Computed values

We ran LAK on r²SCAN geometries on an In atom (bonded to 5 O; 3.29 Å from the defect) at an O vacancy holding two H (charge 0; as two H on metals; the missing O was bonded to 1 In, 1 Ga and 1 Zn; nearest metals Zn at 2.6 Å, In at 2.6 Å, Ga at 2.7 Å, Zn at 2.9 Å and Zn at 3.2 Å) in reduced-density amorphous InGaZnO4 (ρ = 5.53 g cm⁻³) (remark: such values missed their lab check, which had only other elements; a learned potential made the glass) and found that its quadrupole coupling C_Q of ¹¹⁵In is 248 MHz.